With r2SCAN+rVV10, we obtain for a neutral Sc atom on In's site in clean InN(0001) surface with indium adatoms in a (2×2) arrangement (periodic surface cell, 1.30 nm²) a mean length of the Sc atom's bonds to the host (in an adatom's place) of 2.52 Å, a mean length of the Sc atom's bonds to the host (in the top atomic layer (a site that bears an adatom)) of 2.34 Å, a mean bond length of Sc to its host neighbors at a threefold site in the outermost layer of 2.06 Å, a bond length averaged over all bonds from a third-atomic-layer Sc atom to the host lattice of 2.10 Å and an average Sc–host bond length in the fifth layer of 2.10 Å.